compound	symmetry	method	result
Nd4Ge3S12	R3c	r2SCAN shifted to the HSE06 gap	long-wavelength limit of the optical refractive index n∞ 2.54; electronic dielectric constant 6.45; refractive index at a wavelength of 589 nm 2.69; Δn (long-wavelength limit) 0.011; birefringence (λ = 589 nm) 0.010; Abbe coefficient 13
HgAg2SiSe4	I-42m	r2SCAN+rVV10 shifted to the HSE06 gap	long-wavelength limit of the optical refractive index n∞ 2.85; electronic dielectric constant 8.14; refractive index at a wavelength of 589 nm 3.13; Δn (long-wavelength limit) 0.076; birefringence (λ = 589 nm) 0.123; direct absorption edge (α = 1 μm⁻¹) 1.02 eV
double perovskite OsFeCa2O6	-	r2SCAN+U shifted to the HSE06 gap	long-wavelength limit of the optical refractive index n∞ 2.38; electronic dielectric constant 5.67; refractive index at a wavelength of 589 nm 2.61; Δn (long-wavelength limit) 0.033; birefringence (λ = 589 nm) 0.050; direct absorption edge (α = 1 μm⁻¹) 2.57 eV
monazite-type VLaO4	-	r2SCAN shifted to the HSE06 gap	long-wavelength limit of the optical refractive index n∞ 2.06; electronic dielectric constant 4.25; refractive index at a wavelength of 589 nm 2.11; Δn (long-wavelength limit) 0.117; birefringence (λ = 589 nm) 0.127; Abbe coefficient 30
Al2BaS4	I422	r2SCAN+rVV10 shifted to the HSE06 gap	long-wavelength limit of the optical refractive index n∞ 2.05; electronic dielectric constant 4.22; refractive index at a wavelength of 589 nm 2.11; Δn (long-wavelength limit) 0.037; birefringence (λ = 589 nm) 0.041; Abbe coefficient 28
Mg2Mn3O8	R-3m	r2SCAN+U shifted to the HSE06 gap	long-wavelength limit of the optical refractive index n∞ 2.27; electronic dielectric constant 5.13; refractive index at a wavelength of 589 nm 2.38; Δn (long-wavelength limit) 0.142; birefringence (λ = 589 nm) 0.158; Abbe coefficient 15
SrGe7P12	R-3	r2SCAN shifted to the HSE06 gap	long-wavelength limit of the optical refractive index n∞ 3.39; electronic dielectric constant 11.5; refractive index at a wavelength of 589 nm 4.17; Δn (long-wavelength limit) 0.178; birefringence (λ = 589 nm) 0.398; direct absorption edge (α = 1 μm⁻¹) 1.72 eV
MoSrBa2O6	P21/c	r2SCAN shifted to the HSE06 gap	long-wavelength limit of the optical refractive index n∞ 2.11; electronic dielectric constant 4.46; refractive index at a wavelength of 589 nm 2.19; Δn (long-wavelength limit) 0.012; birefringence (λ = 589 nm) 0.013; Abbe coefficient 19
PuCd2RbCl8	P-1	r2SCAN+rVV10 shifted to the HSE06 gap	long-wavelength limit of the optical refractive index n∞ 1.69; electronic dielectric constant 2.85; refractive index at a wavelength of 589 nm 1.71; Δn (long-wavelength limit) 0.041; birefringence (λ = 589 nm) 0.043; Abbe coefficient 48
Y4CoCr3O12	P-1	r2SCAN+U shifted to the HSE06 gap	long-wavelength limit of the optical refractive index n∞ 2.15; electronic dielectric constant 4.64; refractive index at a wavelength of 589 nm 2.22; Δn (long-wavelength limit) 0.033; birefringence (λ = 589 nm) 0.037; Abbe coefficient 23
SnCrAuS3	Cmcm	r2SCAN shifted to the HSE06 gap	long-wavelength limit of the optical refractive index n∞ 3.57; electronic dielectric constant 12.8; refractive index at a wavelength of 589 nm 3.99; Δn (long-wavelength limit) 0.127; birefringence (λ = 589 nm) 1.031; direct absorption edge (α = 1 μm⁻¹) 1.45 eV
Eu2RbBr5	I4/mcm	r2SCAN+rVV10 shifted to the HSE06 gap	long-wavelength limit of the optical refractive index n∞ 1.82; electronic dielectric constant 3.32; refractive index at a wavelength of 589 nm 1.86; Δn (long-wavelength limit) 0.054; birefringence (λ = 589 nm) 0.067; Abbe coefficient 25
RaHAt	P4/nmm	r2SCAN+rVV10 shifted to the HSE06 gap	long-wavelength limit of the optical refractive index n∞ 2.12; electronic dielectric constant 4.51; refractive index at a wavelength of 589 nm 2.21; Δn (long-wavelength limit) 0.007; birefringence (λ = 589 nm) 0.013; Abbe coefficient 19
Fe3Na7O8	P-1	r2SCAN+U shifted to the HSE06 gap	long-wavelength limit of the optical refractive index n∞ 1.76; electronic dielectric constant 3.11; refractive index at a wavelength of 589 nm 1.82; Δn (long-wavelength limit) 0.048; birefringence (λ = 589 nm) 0.054; Abbe coefficient 19
C4H14Cl2N2	P21/c	r2SCAN+rVV10 shifted to the HSE06 gap	long-wavelength limit of the optical refractive index n∞ 1.61; electronic dielectric constant 2.60; refractive index at a wavelength of 589 nm 1.63; Δn (long-wavelength limit) 0.014; birefringence (λ = 589 nm) 0.015; Abbe coefficient 57
Ra2OsO6H	Cm	r2SCAN shifted to the HSE06 gap	long-wavelength limit of the optical refractive index n∞ 2.18; electronic dielectric constant 4.76; refractive index at a wavelength of 589 nm 2.27; Δn (long-wavelength limit) 0.183; birefringence (λ = 589 nm) 0.244; direct absorption edge (α = 1 μm⁻¹) 1.47 eV
Li2FeVP4O14	P1	r2SCAN+U shifted to the HSE06 gap	long-wavelength limit of the optical refractive index n∞ 1.68; electronic dielectric constant 2.83; refractive index at a wavelength of 589 nm 1.72; Δn (long-wavelength limit) 0.038; birefringence (λ = 589 nm) 0.044; direct absorption edge (α = 1 μm⁻¹) 2.75 eV
InLaTeO6	P-31c	r2SCAN shifted to the HSE06 gap	long-wavelength limit of the optical refractive index n∞ 1.87; electronic dielectric constant 3.50; refractive index at a wavelength of 589 nm 1.90; Δn (long-wavelength limit) 0.029; birefringence (λ = 589 nm) 0.030; Abbe coefficient 43
Ba2HOAt	C2/m	r2SCAN shifted to the HSE06 gap+SOC	long-wavelength limit of the optical refractive index n∞ 2.01; electronic dielectric constant 4.05; refractive index at a wavelength of 589 nm 2.09; Δn (long-wavelength limit) 0.033; birefringence (λ = 589 nm) 0.039; Abbe coefficient 18
IrFeTlO6	P312	r2SCAN+U shifted to the HSE06 gap	long-wavelength limit of the optical refractive index n∞ 3.34; electronic dielectric constant 11.1; refractive index at a wavelength of 589 nm 2.66; Δn (long-wavelength limit) 0.191; birefringence (λ = 589 nm) 0.185; direct absorption edge (α = 1 μm⁻¹) 1.10 eV
Na2CeNpS4	P2/m	r2SCAN shifted to the HSE06 gap	long-wavelength limit of the optical refractive index n∞ 2.26; electronic dielectric constant 5.12; refractive index at a wavelength of 589 nm 2.46; Δn (long-wavelength limit) 0.267; birefringence (λ = 589 nm) 0.451; direct absorption edge (α = 1 μm⁻¹) 2.25 eV
CuO2F3	P2/m	r2SCAN+rVV10 shifted to the HSE06 gap	long-wavelength limit of the optical refractive index n∞ 2.99; electronic dielectric constant 8.94; Δn (long-wavelength limit) 1.317; birefringence (λ = 589 nm) 2.834; direct absorption edge (α = 1 μm⁻¹) 0.88 eV; computed absorption edge offset above Eg 0.01 eV
Zr(IO3)4	P4/n	r2SCAN+rVV10 shifted to the HSE06 gap	long-wavelength limit of the optical refractive index n∞ 2.05; electronic dielectric constant 4.19; refractive index at a wavelength of 589 nm 2.10; Δn (long-wavelength limit) 0.122; birefringence (λ = 589 nm) 0.135; Abbe coefficient 27
NaKTeCl6	P312	r2SCAN+rVV10 shifted to the HSE06 gap	long-wavelength limit of the optical refractive index n∞ 1.91; electronic dielectric constant 3.64; refractive index at a wavelength of 589 nm 2.00; Δn (long-wavelength limit) 0.009; birefringence (λ = 589 nm) 0.011; Abbe coefficient 12
VPb2O2F5	P-1	r2SCAN shifted to the HSE06 gap	long-wavelength limit of the optical refractive index n∞ 1.95; electronic dielectric constant 3.79; refractive index at a wavelength of 589 nm 2.00; Δn (long-wavelength limit) 0.225; birefringence (λ = 589 nm) 0.259; Abbe coefficient 23
CrRbP2Se2S5	C2	r2SCAN+rVV10 shifted to the HSE06 gap	long-wavelength limit of the optical refractive index n∞ 2.35; electronic dielectric constant 5.51; refractive index at a wavelength of 589 nm 2.51; Δn (long-wavelength limit) 0.169; birefringence (λ = 589 nm) 0.232; Abbe coefficient 9.3
C10H10O2S2	P21	r2SCAN+rVV10 shifted to the HSE06 gap	long-wavelength limit of the optical refractive index n∞ 1.84; electronic dielectric constant 3.40; refractive index at a wavelength of 589 nm 1.90; Δn (long-wavelength limit) 0.139; birefringence (λ = 589 nm) 0.153; Abbe coefficient 19
RbNaO	P4/nmm	r2SCAN shifted to the HSE06 gap	long-wavelength limit of the optical refractive index n∞ 1.73; electronic dielectric constant 3.00; refractive index at a wavelength of 589 nm 1.77; Δn (long-wavelength limit) 0.024; birefringence (λ = 589 nm) 0.025; Abbe coefficient 23
HgBiYO4	C2/m	r2SCAN shifted to the HSE06 gap	long-wavelength limit of the optical refractive index n∞ 2.26; electronic dielectric constant 5.12; refractive index at a wavelength of 589 nm 2.36; Δn (long-wavelength limit) 0.217; birefringence (λ = 589 nm) 0.263; Abbe coefficient 16
ZnK2SiSe4	Fddd	r2SCAN+rVV10 shifted to the HSE06 gap	long-wavelength limit of the optical refractive index n∞ 2.14; electronic dielectric constant 4.56; refractive index at a wavelength of 589 nm 2.23; Δn (long-wavelength limit) 0.121; birefringence (λ = 589 nm) 0.135; Abbe coefficient 17
Bi2LuO4Br	P4/mmm	r2SCAN shifted to the HSE06 gap	long-wavelength limit of the optical refractive index n∞ 2.28; electronic dielectric constant 5.20; refractive index at a wavelength of 589 nm 2.37; Δn (long-wavelength limit) 0.075; birefringence (λ = 589 nm) 0.074; direct absorption edge (α = 1 μm⁻¹) 3.07 eV
C12H8ClNO2S2	P-1	r2SCAN+rVV10 shifted to the HSE06 gap	long-wavelength limit of the optical refractive index n∞ 1.94; electronic dielectric constant 3.77; refractive index at a wavelength of 589 nm 2.04; Δn (long-wavelength limit) 0.356; birefringence (λ = 589 nm) 0.446; direct absorption edge (α = 1 μm⁻¹) 2.54 eV